Simulation summary

crystal & space group & theory & result \\
\hline
PbSnSSe & P2/m & LDA & ΔHf -0.6 eV/atom \\
AgNi2Co3 & P4/mmm & r2SCAN+rVV10 & average volume per atom 12 Å³/atom \\